Simulation summary

Task: estimate the PBEsol result for the (11-20) rhombohedral MgCdSTe surface [R3m, rhombohedral] (8.6 Å thick film).
Answer: surface energy σ 0.31 J/m^2

Task: estimate the PBEsol result for the (001) orthorhombic W2C surface [Pbcn, orthorhombic] (7.8 Å thick film).
Answer: surface energy σ 3.76 J/m^2

Task: estimate the PBEsol result for the (001) monoclinic AlPO4 surface [P21, monoclinic] (4.5 Å thick film) (remark: doubtful: it includes the strain energy of another functional's geometry).
Answer: surface energy σ 0.46 J/m^2

Q: What does PBE give for the (10-10) surface of Fe2Si [P-3m1] (10.2 Å film)?
A: The surface energy σ is 2.14 J/m^2.